DFT results

crystal  method  remark  result
trigonal SrMg2Sb2 (0001)/rhombohedral GeSb2Te4 (0001) interface  r²SCAN+rVV10 with HSE06 band edges  this method missed its lab check  valence offset (film less substrate) 0.05 eV; conduction offset (film less substrate) 1.22 eV
hexagonal NaO (10-10)/cuprite Cu2O (110) interface  r²SCAN+rVV10 with HSE06 band edges  -  valence offset (film less substrate) -1.43 eV; conduction offset (film less substrate) 0.59 eV
cubic BaTe (100)/rhombohedral LaAlO3 (01-12) interface  r²SCAN+rVV10 with HSE06 band edges  -  valence offset (film less substrate) 1.93 eV; conduction offset (film less substrate) -1.31 eV
R-3m Ba3V2O8(01-12) on P4/nmm Bi2OS2(001)  r²SCAN+rVV10 with HSE06 band edges  -  valence offset (film less substrate) -2.38 eV; conduction offset (film less substrate) 2.30 eV
tetragonal AlInP2 (001) [zincblende (100)]/tetragonal ZnSnAs2 (100) interface, coincidence cell 4  r²SCAN+rVV10 with HSE06 band edges  not checked against measurements  valence offset (film less substrate) -0.82 eV; conduction offset (film less substrate) 0.72 eV
cubic SnF3 (110)/cubic C (110) interface  r²SCAN+rVV10 with HSE06 band edges  -  valence offset (film less substrate) -0.32 eV; conduction offset (film less substrate) -1.66 eV
F-43m BeTe(100) on I-42d ZnSnAs2(100), fit 3  HSE06  not checked against measurements  valence offset (film less substrate) -0.09 eV
zinc-blende AgI (100)/chalcopyrite-type ZnSnSb2 (100) interface, coincidence cell 3  HSE06  not checked against measurements  valence offset (film less substrate) -0.66 eV; conduction offset (film less substrate) 1.25 eV
tetragonal CuAlSe2 (101)/tetragonal ZnGeP2 (101) interface, coincidence cell 2  HSE06  this method missed its lab check  valence offset (film less substrate) -0.39 eV; conduction offset (film less substrate) 0.05 eV
orthorhombic Cs2Se3 (110)/rhombohedral Sb2TeSe2 (0001) interface  r²SCAN+rVV10 with HSE06 band edges  this method missed its lab check  valence offset (film less substrate) 0.12 eV
chalcopyrite MgGeP2 (001)/tetragonal ZnGeAs2 (100) interface  r²SCAN+rVV10 with dielectric-dependent hybrid r²SCAN band edges  not checked against measurements  valence offset (film less substrate) -0.77 eV; conduction offset (film less substrate) 0.52 eV
trigonal Er2O2Se (0001)/rhombohedral GeSb2Te4 (0001) interface  r²SCAN+rVV10 with HSE06 band edges  4f levels left out; this method missed its lab check  valence offset (film less substrate) -0.22 eV; conduction offset (film less substrate) 2.63 eV
cubic GaN (111)A/hexagonal WS2 (0001) interface  r²SCAN+rVV10 with HSE06 band edges  -  valence offset (film less substrate) -0.28 eV; conduction offset (film less substrate) 1.23 eV
P42/m PdS(110) on R-3m CuRhO2(10-14)  r²SCAN+rVV10 with HSE06 band edges  this method missed its lab check  valence offset (film less substrate) -0.03 eV
rhombohedral BaTiO3 (11-20)/tetragonal BaSrTi2O6 (100) [perovskite (110)] interface  r²SCAN+rVV10 with HSE06 band edges  -  valence offset (film less substrate) -0.13 eV; conduction offset (film less substrate) 0.23 eV
tetragonal AlInAs2 (001) [zincblende (100)]/tetragonal MgSiAs2 (001) interface, coincidence cell 2  r²SCAN+rVV10 with dielectric-dependent hybrid r²SCAN band edges  not checked against measurements  valence offset (film less substrate) 0.18 eV; conduction offset (film less substrate) -0.20 eV
tetragonal BaSrTi2O6 (100) [perovskite (110)]/cubic MgAl2O4 (110) interface  r²SCAN+rVV10 with HSE06 band edges  -  valence offset (film less substrate) 0.66 eV; conduction offset (film less substrate) -3.31 eV
I-42m Cu2HgSiTe4(110) on P3221 SiO2(01-11)  r²SCAN+rVV10 with HSE06 band edges  -  valence offset (film less substrate) 4.31 eV; conduction offset (film less substrate) -2.93 eV
Pm-3m ScF3(100) on C2/m BiSe2(100)  r²SCAN+rVV10 with HSE06 band edges  -  valence offset (film less substrate) -5.18 eV; conduction offset (film less substrate) 2.91 eV
Fd-3m MgSc2S4(100) on I4/mmm Ba2HfS4(001)  r²SCAN+rVV10 with HSE06 band edges  this method missed its lab check  valence offset (film less substrate) -0.18 eV; conduction offset (film less substrate) 0.80 eV
cubic perovskite RbGeI3 (100)/trigonal BaZnO2 (01-12) interface  r²SCAN+rVV10 with HSE06 band edges  -  valence offset (film less substrate) 3.71 eV; conduction offset (film less substrate) 0.09 eV
rhombohedral Bi2Te3 (0001)/orthorhombic La2TiO5 (001) interface  r²SCAN+rVV10 with HSE06 band edges  -  valence offset (film less substrate) 1.09 eV; conduction offset (film less substrate) -3.92 eV
tetragonal SrMoO4 (001)/tetragonal Bi2OS2 (001) interface  r²SCAN+rVV10 with HSE06 band edges  -  valence offset (film less substrate) -2.83 eV; conduction offset (film less substrate) 1.69 eV
trigonal SrZn2P2 (0001)/cubic PbS (111) interface  r²SCAN+rVV10 with HSE06 band edges  this method missed its lab check  valence offset (film less substrate) 0.01 eV; conduction offset (film less substrate) 1.16 eV